Formula, Symmetry, System, Theory, Remark, "Binding energy of interstitial I to the vacancy (positive if they attract, without zero-point energy) [eV]", "Binding energy of interstitial I to the vacancy (positive if they attract, with zero-point energy from r2SCAN) [eV]"
TiAl3, I4/mmm, "I trapped at a vacancy of Ti, I next to 3 Ti and 9 Al, one Al atom moved from its own site to a site of Ti", r2SCAN+rVV10 on rescaled r2SCAN geometries, "not checked against measurements; the lowest interstitial has a host atom off its site, which may take a high barrier to reach; a lower, broken-up form of the interstitial isn't counted", 3.23, 3.23
Pt, Fm-3m, "I bound to a monovacancy, nearest neighbors of I: 12 Pt", PBEsol on rescaled r2SCAN geometries, "not checked against measurements; run without spin, though r2SCAN would give the crystal moments; the small cell strains the interstitial, raising its energy", 6.45, 6.47
AlNi, Pm-3m, "V_Al–I complex, I adjacent to 8 Ni and 6 Al", RPBE on rescaled r2SCAN geometries, "not checked against measurements; the lowest interstitial has a host atom off its site, which may take a high barrier to reach; the small cell strains the interstitial, raising its energy; the lone vacancy reconstructs, with one Ni atom moved from its own site to a site of Al", 6.26, 6.25